Calculated properties

Within PW6B95-D3(BJ)//ωB97X-D3(BJ), the gas-phase reaction SiBr$_{3}$I + HI → SiBr$_{2}$I$_{2}$ + HBr (remark: the same calculation in ωB97M-V missed its lab check on activation energies) is found to have an activation enthalpy at 298 K (from separated reactants, singlet path) of 158.2 kJ/mol. the gas-phase ligand exchange SiH(N(CH3)2)3 + SiH2Cl2 → SiHCl(N(CH3)2)2 + SiH2ClN(CH3)2 was studied in ωB97M-V//ωB97X-D3(BJ) (remark: not checked against measurements; part of the path wasn't followed, so the barrier may be higher), where its activation enthalpy at 298 K (from separated reactants, singlet path) equals 36.5 kJ/mol. the abstraction reaction ScBr$_{3}$ + CH$_{3}$ → ScBr$_{2}$ + CH$_{3}$Br in the gas phase was studied in PBE0-D3(BJ)//ωB97X-D3(BJ) (remark: the same calculation in ωB97M-V missed its lab check on activation energies; the saddle lies below the separated products), where its activation enthalpy at 298 K (from separated reactants, doublet path) equals 53.1 kJ/mol. the gas-phase reaction of Al(CH$_{3}$CH(CH$_{3}$)O)(CH$_{3}$)Cl with HCl to form Al(CH$_{3}$CH(CH$_{3}$)O)Cl$_{2}$ and CH$_{4}$ was studied in r2SCAN-D4//ωB97X-D3(BJ) (remark: the same calculation in ωB97M-V missed its lab check on activation energies), where its activation enthalpy at 298 K (from separated reactants, singlet path) equals -4.0 kJ/mol. the gas-phase reaction AlH(CH$_{3}$)$_{2}$ + PH$_{3}$ → AlH(CH$_{3}$)(PH$_{2}$) + CH$_{4}$ was studied in PBE0-D3(BJ)//ωB97X-D3(BJ) (remark: the same calculation in ωB97M-V missed its lab check on activation energies), where its activation enthalpy at 298 K (from separated reactants, singlet path) equals 61.9 kJ/mol. Within PBE0-D3(BJ)//ωB97X-D3(BJ), the formation of Sn(N(CH$_{3}$)$_{2}$)3(SiH$_{3}$) and HN(CH$_{3}$)$_{2}$ from Sn(N(CH$_{3}$)$_{2}$)4 and SiH$_{4}$ in the gas phase (remark: not checked against measurements) is found to have an activation enthalpy at 298 K (from separated reactants, singlet path) of 89.5 kJ/mol. Within ωB97M-V//ωB97X-D3(BJ), the gas-phase reaction GeH$_{3}$OCH$_{3}$ + CH$_{3}$OH → GeH$_{2}$(OCH$_{3}$)$_{2}$ + H$_{2}$ (remark: this method missed its lab check on activation energies) is found to have an activation enthalpy at 298 K (from separated reactants, singlet path) of 137.1 kJ/mol. Within r2SCAN-D4//ωB97X-D3(BJ), the gas-phase ligand exchange RhCl3 + SiH3N(CH3)2 → Rh(N(CH3)2)Cl2 + SiH3Cl (remark: not checked against measurements; a ground state's spin is unsure) is found to have an activation enthalpy at 298 K (from separated reactants, triplet path) of -81.0 kJ/mol. the gas-phase reaction GeHI$_{3}$ + HI → GeI$_{4}$ + H$_{2}$ was studied in ωB97M-V//ωB97X-D3(BJ) (remark: this method missed its lab check on activation energies), where its activation enthalpy at 298 K (from separated reactants, singlet path) equals 182.4 kJ/mol. Within PW6B95-D3(BJ)//ωB97X-D3(BJ), the abstraction reaction In(CH$_{3}$)$_{3}$ + CF$_{3}$ → In(CH$_{2}$)(CH$_{3}$)$_{2}$ + CHF$_{3}$ in the gas phase (remark: the same calculation in ωB97M-V missed its lab check on activation energies) is found to have an activation enthalpy at 298 K (from separated reactants, doublet path) of 27.0 kJ/mol. Within ωB97M-V//ωB97X-D3(BJ), the gas-phase protolysis Sc(Me-amd)3 + N2H4 → Sc(Me-amd)2(NH2NH) + HMe-amd (HMe-amd: N,N'-dimethylacetamidine, Me-amd: N,N'-dimethylacetamidinate) (remark: this method missed its lab check on activation energies; the saddle lies below the separated products) is found to have an activation enthalpy at 298 K (from separated reactants, singlet path) of -27.5 kJ/mol. Within PW6B95-D3(BJ)//ωB97X-D3(BJ), the homogeneous gas reaction in which NbI$_{5}$ and SiCl$_{4}$ swap ligands to yield NbClI$_{4}$ and SiCl$_{3}$I (remark: not checked against measurements) is found to have an activation enthalpy at 298 K (from separated reactants, singlet path) of 80.0 kJ/mol. the protolysis reaction AlH(CH$_{3}$)$_{2}$(g) + (CH$_{3}$)$_{3}$CNH$_{2}$(g) → Al((CH$_{3}$)$_{3}$CNH)(CH$_{3}$)$_{2}$(g) + H$_{2}$(g) was studied in r2SCAN-D4//ωB97X-D3(BJ) (remark: the same calculation in ωB97M-V missed its lab check on activation energies), where its activation enthalpy at 298 K (from separated reactants, singlet path) equals -21.1 kJ/mol. Within PBE0-D3(BJ)//ωB97X-D3(BJ), the gas-phase reaction Hf(MeCp)2(CH3)2 + Si(OH)(CH3)(OSiH3)2 → Hf(OSi(CH3)(OSiH3)2)(MeCp)2(CH3) + CH4 (second reactant: a molecular model of a silanol beside a methyl; surface modeled: a low-k organosilicate) (remark: not checked against measurements) is found to have an activation enthalpy at 298 K (from separated reactants, singlet path) of -3.9 kJ/mol. the gas-phase reaction Al(CH$_{3}$)ClF + HF → AlClF$_{2}$ + CH$_{4}$ was studied in PBE0-D3(BJ)//ωB97X-D3(BJ) (remark: the same calculation in ωB97M-V missed its lab check on activation energies), where its activation enthalpy at 298 K (from separated reactants, singlet path) equals -26.6 kJ/mol. the homogeneous gas reaction in which RhH(CO)$_{3}$ oxidatively adds H$_{2}$S to afford RhH$_{2}$(SH)(CO)$_{3}$ was studied in CCSD(T)//ωB97X-D3(BJ) (remark: the same calculation in ωB97M-V missed its lab check on activation energies; its basis overbinds saddles with such heavy atoms, so the barrier is probably too low), where its activation enthalpy at 298 K (from separated reactants, singlet path) equals 27.9 kJ/mol. Within CCSD(T)//ωB97X-D3(BJ), the gas-phase insertion CrO2Cl2 + SiF2 → CrO2(SiClF2)Cl (remark: the same calculation in ωB97M-V missed its lab check on activation energies; its basis overbinds saddles with such heavy atoms, so the barrier is probably too low) is found to have an activation enthalpy at 298 K (from separated reactants, singlet path) of 14.3 kJ/mol. the gas-phase abstraction Rh(EtCp)(cod) + OH → Rh(cyclo[C(CH2CH2)CHCHCHCH])(cod) + H2O (cod: 1,5-cyclooctadiene) was studied in PW6B95-D3(BJ)//ωB97X-D3(BJ) (remark: the same calculation in ωB97M-V missed its lab check on activation energies), where its activation enthalpy at 298 K (from separated reactants, doublet path) equals -6.2 kJ/mol. the gas-phase protolysis GeCl4 + HBr → GeBrCl3 + HCl was studied in PW6B95-D3(BJ)//ωB97X-D3(BJ) (remark: the same calculation in ωB97M-V missed its lab check on activation energies), where its activation enthalpy at 298 K (from separated reactants, singlet path) equals 126.7 kJ/mol. Within PBE0-D3(BJ)//ωB97X-D3(BJ), the gas-phase protolysis RhCl3F3 + HCl → RhCl4F2 + HF (remark: the same calculation in ωB97M-V missed its lab check on activation energies; a ground state's spin is unsure; a species has a lower, rearranged form) is found to have an activation enthalpy at 298 K (from separated reactants, quartet path) of -12.8 kJ/mol. the gas-phase abstraction YCl3 + SiCl3 → YCl2 + SiCl4 was studied in r2SCAN-D4//ωB97X-D3(BJ) (remark: the same calculation in ωB97M-V missed its lab check on activation energies; the saddle lies below the separated products), where its activation enthalpy at 298 K (from separated reactants, doublet path) equals -40.3 kJ/mol. Within ωB97M-V//ωB97X-D3(BJ), the homogeneous gas reaction in which ZrH$_{2}$F$_{2}$ and SiH$_{4}$ swap ligands to yield ZrH$_{3}$F and SiH$_{3}$F (remark: not checked against measurements; the saddle lies below the separated products) is found to have an activation enthalpy at 298 K (from separated reactants, singlet path) of 98.2 kJ/mol. the gas-phase protolysis Ru(C2H5)Cp(CO)2 + CH3SH → Ru(CH3S)Cp(CO)2 + C2H6 was studied in PW6B95-D3(BJ)//ωB97X-D3(BJ) (remark: the same calculation in ωB97M-V missed its lab check on activation energies), where its activation enthalpy at 298 K (from separated reactants, singlet path) equals 180.4 kJ/mol. the gas-phase ligand exchange InHCl2 + SiH4 → InH2Cl + SiH3Cl was studied in PW6B95-D3(BJ)//ωB97X-D3(BJ) (remark: not checked against measurements), where its activation enthalpy at 298 K (from separated reactants, singlet path) equals 73.0 kJ/mol. Within ωB97M-V//ωB97X-D3(BJ), the gas-phase reaction Ga(CH$_{3}$)$_{2}$(OH) + H$_{2}$O → Ga(CH$_{3}$)(OH)$_{2}$ + CH$_{4}$ (remark: this method missed its lab check on activation energies) is found to have an activation enthalpy at 298 K (from separated reactants, singlet path) of 54.5 kJ/mol. the gas-phase abstraction Ir(acac)3 + OH → Ir(CH3C(O)CHC(CH2)O)(acac)2 + H2O (acac: acetylacetonate) was studied in PW6B95-D3(BJ)//ωB97X-D3(BJ) (remark: the same calculation in ωB97M-V missed its lab check on activation energies), where its activation enthalpy at 298 K (from separated reactants, doublet path) equals -17.7 kJ/mol. the gas-phase reaction CpIn + CH$_{3}$CH$_{2}$OH → In(CH$_{3}$CH$_{2}$O) + C5H6 was studied in CCSD(T)//ωB97X-D3(BJ) (remark: the same calculation in ωB97M-V missed its lab check on activation energies; the saddle lies below the separated products; its basis overbinds saddles with such heavy atoms, so the barrier is probably too low), where its activation enthalpy at 298 K (from separated reactants, singlet path) equals 63.7 kJ/mol. Within PBE0-D3(BJ)//ωB97X-D3(BJ), the gas-phase reaction Mo(OH)Cl$_{4}$ + H$_{2}$O → Mo(OH)$_{2}$Cl$_{3}$ + HCl (remark: the same calculation in ωB97M-V missed its lab check on activation energies) is found to have an activation enthalpy at 298 K (from separated reactants, doublet path) of 3.2 kJ/mol. Within PW6B95-D3(BJ)//ωB97X-D3(BJ), the gas-phase insertion SiCl(CH3)3 + GeH2 → CH3Si(CH3)2GeH2Cl (remark: the same calculation in ωB97M-V missed its lab check on activation energies) is found to have an activation enthalpy at 298 K (from separated reactants, singlet path) of 10.0 kJ/mol. the gas-phase protolysis WH2Cp2 + CH3CH2OH → WH(CH3CH2O)Cp2 + H2 was studied in r2SCAN-D4//ωB97X-D3(BJ) (remark: the same calculation in ωB97M-V missed its lab check on activation energies), where its activation enthalpy at 298 K (from separated reactants, singlet path) equals 201.7 kJ/mol. VOCl$_{3}$(g) + CH$_{3}$CH(CH$_{3}$)OH(g) → VO(CH$_{3}$CH(CH$_{3}$)O)Cl$_{2}$(g) + HCl(g) was studied in ωB97M-V//ωB97X-D3(BJ) (remark: this method missed its lab check on activation energies), where its activation enthalpy at 298 K (from separated reactants, singlet path) equals 28.1 kJ/mol. Within PBE0-D3(BJ)//ωB97X-D3(BJ), the gas-phase protolysis Zr(NH2)Cl3 + NH3 → Zr(NH2)2Cl2 + HCl (remark: the same calculation in ωB97M-V missed its lab check on activation energies; the saddle lies below the separated products; a lower saddle may exist) is found to have an activation enthalpy at 298 K (from separated reactants, singlet path) of 76.8 kJ/mol.